Computed values

crystal & system & functional & remark & average interatomic distance in the bonds that stretch [Å] \\
\hline
amorphous SiO₂ with a surface OH density of 4.1 nm⁻² & band of the N-C stretch of CH2 bonded to C and N (mixed with the N-C stretch of CH3 bonded to N; one mode per cell) at the reacting site after the step (O)2Hf(NEtMe)2* + H2O → (O)2Hf(NEtMe)(OH)* + HNEtMe (earlier: Hf(NEtMe)4 binds at O-H and loses NEtMe as HNEtMe, then the grafted group loses NEtMe as HNEtMe to another O-H), 1.5 nm² cell & rev-vdW-DF2 & one small patch, and a learned potential made the glass; the product may have lower forms & 1.470 \\